When the post-reactive complex in the gas-phase reaction of Rh(CH2CHCH2)3 with HCOOH to give Rh(CH2CHCH2)2(HCOO) and CH3CHCH2 (singlet) is calculated with ωB97M-V//ωB97X-D3(BJ) (remark: not checked against measurements), the enthalpy at 298 K with respect to the infinitely separated reactants is -59.4 kJ/mol.

When the product complex of the gas-phase protolysis Co(CH2CHCH2)(CO)3 + HCl → CoCl(CO)3 + CH3CHCH2 (singlet) is calculated with ωB97M-V//ωB97X-D3(BJ) (remark: not checked against measurements), the enthalpy at 298 K with respect to the infinitely separated reactants is -75.4 kJ/mol.

We ran r2SCAN-D4//ωB97X-D3(BJ) on the prereactive complex in the gas-phase abstraction reaction of MoOF4 with SiH3 forming MoOF3 and SiH3F (doublet) (remark: not checked against measurements) and found that its enthalpy at 298 K with respect to the infinitely separated reactants is -18.2 kJ/mol.

We ran r2SCAN-D4//ωB97X-D3(BJ) on the reactant complex (RC) for the ligand-exchange reaction WOF4 + AlCl3 → WOClF3 + AlCl2F in the gas phase (singlet) (remark: not checked against measurements) and found that its enthalpy at 298 K with respect to the infinitely separated reactants is -83.6 kJ/mol.

When a reaction intermediate of NbBr5 + BH3 → NbHBr4 + BH2Br (ligand exchange, gas phase) (singlet, with both the old and the new bonds) is calculated with PBE0-D3(BJ)//ωB97X-D3(BJ) (remark: not checked against measurements), the enthalpy at 298 K with respect to the infinitely separated reactants is -88.0 kJ/mol.

When the reactant complex of the gas-phase reaction Hf(MeCp)2(CH3)2 + HOSiH2OSiH2OH → Hf(OSiH2OSiH2OH)(MeCp)(CH3)2 + MeCpH (singlet; second reactant: a molecular model of a pair of neighbouring silanols; surface modeled: silica; MeCpH: 1-methylcyclopentadiene) is calculated with ωB97M-V//ωB97X-D3(BJ) (remark: not checked against measurements), the enthalpy at 298 K with respect to the infinitely separated reactants is -33.9 kJ/mol.

When the TiF4···CH3OH precursor complex on the gas-phase protolysis pathway to Ti(CH3O)F3 + HF (singlet) is calculated with r2SCAN-D4//ωB97X-D3(BJ) (remark: not checked against measurements), the enthalpy at 298 K with respect to the infinitely separated reactants is -60.9 kJ/mol.

We ran r2SCAN-D4//ωB97X-D3(BJ) on the prereactive complex in the gas-phase abstraction reaction of MoOF4 with SiCl3 forming MoOF3 and SiCl3F (doublet) (remark: not checked against measurements) and found that its enthalpy at 298 K with respect to the infinitely separated reactants is -19.9 kJ/mol.

When the reactant complex of the gas-phase ligand exchange In(CH3)3 + SiH3N(CH3)2 → In(N(CH3)2)(CH3)2 + SiH3CH3 (singlet) is calculated with PBE0-D3(BJ)//ωB97X-D3(BJ) (remark: not checked against measurements), the enthalpy at 298 K with respect to the infinitely separated reactants is -55.6 kJ/mol.

We ran PW6B95-D3(BJ)//ωB97X-D3(BJ) on the complex of WO(CH3)Cl3 with Al(CH3)2Cl formed when WOCl4 and Al(CH3)3 exchange ligands in the gas phase (singlet) (remark: not checked against measurements) and found that its enthalpy at 298 K with respect to the infinitely separated reactants is -144.9 kJ/mol.

When the complex of Al(C2H5)(CH3)Cl with Al(C2H5)2(CH3) formed when Al(CH3)2Cl and Al(C2H5)3 exchange ligands in the gas phase (singlet) is calculated with PBE0-D3(BJ)//ωB97X-D3(BJ) (remark: not checked against measurements), the enthalpy at 298 K with respect to the infinitely separated reactants is -111.6 kJ/mol.

When the complex of HfHI3 with SiH3SiH2I formed when HfI4 and Si2H6 exchange ligands in the gas phase (singlet) is calculated with PBE0-D3(BJ)//ωB97X-D3(BJ) (remark: not checked against measurements), the enthalpy at 298 K with respect to the infinitely separated reactants is 59.7 kJ/mol.

We ran PW6B95-D3(BJ)//ωB97X-D3(BJ) on the reactant complex of the gas-phase ligand exchange Al(CH3CH(CH3)O)(CH3)2 + AlCl3 → Al(CH3CH(CH3)O)(CH3)Cl + Al(CH3)Cl2 (singlet) (remark: not checked against measurements) and found that its enthalpy at 298 K with respect to the infinitely separated reactants is -229.3 kJ/mol.

When an intermediate in the oxidative addition reaction CuCl + SiH4 → CuH(SiH3)Cl in the gas phase (singlet, with both the old and the new bonds) is calculated with PW6B95-D3(BJ)//ωB97X-D3(BJ) (remark: not checked against measurements), the enthalpy at 298 K with respect to the infinitely separated reactants is -87.4 kJ/mol.

When the reactant complex of the gas-phase abstraction RhCl3 + H → RhCl2 + HCl (doublet) is calculated with ωB97M-V//ωB97X-D3(BJ) (remark: not checked against measurements; a ground state's spin is unsure), the enthalpy at 298 K with respect to the infinitely separated reactants is -238.4 kJ/mol.

When the reactant complex of the gas-phase ligand exchange Ni(acac)2 + AlCl3 → Ni(acac)Cl + Al(acac)Cl2 (triplet; acac: acetylacetonate) is calculated with r2SCAN-D4//ωB97X-D3(BJ) (remark: not checked against measurements; a ground state's spin is unsure), the enthalpy at 298 K with respect to the infinitely separated reactants is -169.2 kJ/mol.